1. TiHf2N2 in R-3m: DFT-r2SCAN heat of formation -1.57 eV atom⁻¹